First-principles data

[r²SCAN] cubic ZnSe in F4̄3m, no. 216, Cu interstitial at the Zn-core 30° Shockley partial dislocation, Burgers vector 1/6⟨112⟩, line along ⟨110⟩, glide plane (111), core structure: glide set, unreconstructed, one defect per 16.0 Å of line: distance from Cu to its nearest atom (at the core, charge +1) = 2.44 Å, Löwdin charge of Cu (at the core, charge +1) = 0.59 e, distance of its best site from the core's centre (charge +1) = 8.6 Å, excess Voronoi volume of its best site in the clean core (charge +1) = 1.5 %